Computed values

| Compound | Space group | System | Theory | Remark | Electron affinity χ [eV] |
|---|---|---|---|---|---|
| O4SiSr2 (001) | Fddd | 16.1 Å film | HISS | - | 1.69 |
| In3Ga2AsSb4 | Cm | (010) surface, 4.4 Å film | DFT (r2SCAN) | - | 3.71 |
| F8Sn2Zr | C2/m | 2D slab, 1 layer | SCAN+rVV10 | - | 2.01 |
| ordered In0.5Al0.5Se (100) | C2/c | 12.0 Å film | BLYP | - | 4.62 |
| ordered AgBr0.5I0.5 | P6_3mc | 2D slab, 1 layer | PBE0@PBE | doubtful | 3.69 |
| ordered Zr0.5Ti0.5I2 | Cm | 2D slab, 2 layers | rVV10 | doubtful | 4.03 |
| Cs2O4U (100) | I4/mmm | 8.7 Å film | hybrid DFT (HSE06) | - | 1.03 |
| CoGeTe (001) | Pbca | 5.5 Å film | DFT (r2SCAN) | - | 5.00 |
| CaN2Si (110) | I-42d | 3.7 Å film | hybrid DFT (HSE06) | - | 1.63 |
| FO3SeY (010) | P2_1/m | 14.0 Å film | rev-vdW-DF2 | - | 2.80 |
| In2MoO8Te (010) | Cmmm | 3.5 Å film | hybrid DFT (HSE06) | - | 4.53 |
| CsLiPbSe2 (010) | C2/m | 9.0 Å film | DFT (PBEsol) | - | 1.74 |
| Cs3AgF4 | Immm | (100) surface, 8.1 Å film | DFT (PBEsol) | - | 1.18 |
| S3Sc2 | P-3m1 | 2D slab, 2 layers | r2SCAN+D3(BJ) | - | 5.12 |
| LiRhS2 | P-3m1 | (10-10) surface, 12.4 Å film | DFT-LDA | - | 5.32 |
| Cl6CsSnY (11-20) | P312 | 10.8 Å film | MGGAC | - | 2.48 |